DFT results

Within DFT-r2SCAN, hexagonal Ir<sub>7</sub>La<sub>2</sub> in P6<sub>3</sub>/mmc, No. 194 is found to have an average La Bader charge of 1.60 e and an average Ir Bader charge of -0.46 e. Within DFT-r2SCAN, Sc6Cu5Ge in Immm is found to have an average Sc Bader charge of 1.50 e, an average Cu Bader charge of -1.44 e and an average Ge Bader charge of -1.80 e. orthorhombic ZnPd<sub>2</sub>Ba<sub>2</sub> in Immm, No. 71 was studied in DFT-r2SCAN, where its average Ba Bader charge equals 1.11 e, its average Pd Bader charge equals -1.03 e and its average Zn Bader charge equals -0.17 e. Y2SnN in R-3m was studied in DFT-r2SCAN, where its average Y Bader charge equals 1.65 e, its average Sn Bader charge equals -1.25 e and its average N Bader charge equals -2.06 e. Within r²SCAN+rVV10, Ba5SbP2 in I4/mcm is found to have an average Ba Bader charge of 1.17 e, an average Sb Bader charge of -1.96 e and an average P Bader charge of -1.87 e. Within DFT-r2SCAN, Nb6VMo5 in Immm is found to have an average Nb Bader charge of 0.49 e, an average V Bader charge of 0.36 e and an average Mo Bader charge of -0.66 e. hexagonal PtScSi in P-6m2, No. 187 was studied in DFT-r2SCAN, where its average Sc Bader charge equals 1.66 e, its average Pt Bader charge equals -1.76 e and its average Si Bader charge equals 0.10 e. rhombohedral WTiZn<sub>2</sub>O<sub>6</sub> in R3, No. 146 was studied in r²SCAN+U, where its average Zn Bader charge equals 1.35 e, its average Ti Bader charge equals 2.40 e, its average W Bader charge equals 2.54 e and its average O Bader charge equals -1.27 e. Within DFT-r2SCAN, tetragonal GaNi<sub>6</sub>Zr in P4/mmm, No. 123 is found to have an average Zr Bader charge of 1.58 e, an average Ni Bader charge of -0.33 e and an average Ga Bader charge of 0.43 e. Within DFT-r2SCAN, rhombohedral Ag<sub>3</sub>YS<sub>3</sub> in R-3, No. 148 is found to have an average Ag Bader charge of 0.40 e, an average Y Bader charge of 2.04 e and an average S Bader charge of -1.08 e. cubic RbBH<sub>4</sub> in F-43m, No. 216 was studied in DFT-r2SCAN, where its average Rb Bader charge equals 0.87 e, its average B Bader charge equals 1.79 e and its average H Bader charge equals -0.67 e. rhombohedral MgCaAsI in R-3m, No. 166 was studied in r²SCAN+rVV10, where its average Ca Bader charge equals 1.48 e, its average Mg Bader charge equals 1.59 e, its average As Bader charge equals -2.32 e and its average I Bader charge equals -0.76 e. UIrSn in P-62m was studied in DFT-r2SCAN, where its average U Bader charge equals 1.51 e, its average Ir Bader charge equals -1.65 e and its average Sn Bader charge equals 0.14 e. orthorhombic SnNiY in Pnma, No. 62 was studied in DFT-r2SCAN, where its average Y Bader charge equals 1.64 e, its average Ni Bader charge equals -0.88 e and its average Sn Bader charge equals -0.76 e. orthorhombic SnRuMg in Fdd2, No. 43 was studied in DFT-r2SCAN, where its average Mg Bader charge equals 1.58 e, its average Ru Bader charge equals -1.30 e and its average Sn Bader charge equals -0.28 e. Within DFT-r2SCAN, hexagonal In<sub>5</sub>NiSc<sub>3</sub> in P-62m, No. 189 is found to have an average Sc Bader charge of 1.47 e, an average Ni Bader charge of -1.01 e and an average In Bader charge of -0.68 e. Within r²SCAN+rVV10, orthorhombic PaRbF<sub>6</sub> in Cmme, No. 67 is found to have an average Rb Bader charge of 0.93 e, an average Pa Bader charge of 3.26 e and an average F Bader charge of -0.70 e. monoclinic SrCdSe<sub>2</sub>O<sub>6</sub> in P2<sub>1</sub>/c, No. 14 was studied in DFT-r2SCAN, where its average Sr Bader charge equals 1.70 e, its average Cd Bader charge equals 1.36 e, its average Se Bader charge equals 2.05 e and its average O Bader charge equals -1.19 e. trigonal ZnCm<sub>6</sub>Si<sub>2</sub>S<sub>14</sub> in P3, No. 143 was studied in DFT-r2SCAN, where its average Zn Bader charge equals 0.98 e, its average Bader charge of Cm equals 1.89 e, its average Si Bader charge equals 2.72 e and its average S Bader charge equals -1.27 e. Within DFT-r2SCAN, Gd2VO4(PO4) in I-4m2 is found to have an average Gd Bader charge of 2.27 e, an average V Bader charge of 2.28 e, an average P Bader charge of 3.86 e and an average O Bader charge of -1.33 e. monoclinic Bi<sub>2</sub>PrRb<sub>3</sub>Se<sub>6</sub> in C2/m, No. 12 was studied in r²SCAN+rVV10, where its average Rb Bader charge equals 0.79 e, its average Pr Bader charge equals 1.90 e, its average Bi Bader charge equals 1.20 e and its average Se Bader charge equals -1.11 e. tetragonal Pd<sub>14</sub>TiMg in P4/mmm, No. 123 was studied in DFT-r2SCAN, where its average Mg Bader charge equals 1.62 e, its average Ti Bader charge equals 1.62 e and its average Pd Bader charge equals -0.23 e. Within DFT-r2SCAN, orthorhombic Cu<sub>2</sub>PtIr<sub>3</sub>B<sub>3</sub> in Amm2, No. 38 is found to have an average Ir Bader charge of -0.28 e, an average Pt Bader charge of -0.43 e, an average Cu Bader charge of 0.18 e and an average B Bader charge of 0.30 e. Within r²SCAN+rVV10, tetragonal Bi<sub>2</sub>Eu<sub>4</sub>O in I4/mmm, No. 139 is found to have an average Eu Bader charge of 1.28 e, an average Bi Bader charge of -1.82 e and an average O Bader charge of -1.46 e.